Simulation summary

PET-MAD-S 1.6 (machine-learned potential) predicts that RaAg2SnS4 (I222) has an E_form of -0.93 eV atom⁻¹.
r2SCAN+D3(BJ) gives a freestanding sheet of RhPCl2 (P3m1) (3-layer) a cleavage energy Ecl of 0.35 J/m².
r2SCAN predicts that zinc substituting for arsenic in LaPdAs (P63/mmc) (substituted fraction x = 1/8) (remark: doubtful: the average over energy may be far from the value at the Fermi level itself, and can even change the other way) has a D(E) averaged from about 0.4 eV below to about 0.4 eV above EF of 0.345 states/eV per atom.
PBEsol gives a neutral magnesium vacancy (site 3 of 3) in SrMg6Ga2 (P4/mmm) (36 atoms per supercell) a D(E) averaged from about 0.4 eV below to about 0.4 eV above EF of 0.429 states/eV per atom.
r2SCAN predicts that La2FeRhSi4 (Pm) has a lattice parameter a of 4.215 angstrom, a unit cell dimension b of 4.073 angstrom, a cell length c of 8.873 angstrom, a crystal density of 6.160 g/cc, an avg. NN distance rNN of 2.551 angstrom and an average distance between Fe and its 4 nearest neighbours of 2.351 angstrom.
HSE06 predicts that selenium substituting for arsenic in In4AlP3As2 (Cm) (substituted fraction x = 1/6) has a calculated largest energy gap near the Fermi level of 1.087 eV and a calculated electronic gap between occupied and empty levels of 0.000 eV.
PET-OMat-S (machine-learned potential) gives BaLa4 (101) (I4/mmm) (11.0 Å slab) a surface formation energy of 0.55 J/m².
PBEsol+SOC gives NaFeH3 (P63/mmc) a D(E) averaged from about 0.2 eV below to about 0.2 eV above EF of 0.467 states/eV per atom, a maximum spin magnetic moment on a single atom of 1.770 μ_B and a highest atom-resolved orbital moment mL in absolute value of 0.040 μ_B.